First-principles data

formula	case	method	remark	integrated IR absorption intensity per cell, summed over both in-plane polarisations [km/mol]
OH-terminated α-cristobalite SiO2(101) with 4.9 single Si-OH groups per nm²	band of the bend of OH bonded to Si (mixed with the motion of the slab's own bonds; the lower in wavenumber of 2 such; 2 modes per cell) at the reacting site after the step O-SiMe3* + ZrCl4 → O-ZrCl3* + SiMe3Cl (earlier: SiMe3(NMe2) binds at O-H and loses NMe2 as HNMe2), cell area 1.6 nm²	PBEsol	not checked against measurements; the product may have lower forms; less sure, as it couples to atoms that were held; rough, from few k-points	320